First-principles data

isolated W adatom on one Zn layer pseudomorphic with Cu(100)
functional: RPBE
remark: the same calculation in r2SCAN+rVV10 missed its lab check on metal adatoms; the adatom is metastable, as it's lower once it enters or rearranges the surface; functionals disagree on its spin; the added element's arrangement is assumed
adsorption energy from the free atom (negative if bound): -2.695 eV

lone Mo adatom on the Mg-alloyed Ru(0001) surface, with Mg in 25% of top-layer sites
functional: PBEsol
remark: the same calculation in r2SCAN+rVV10 missed its lab check on metal adatoms; the added element's arrangement is assumed
adsorption energy from the free atom (negative if bound): -6.509 eV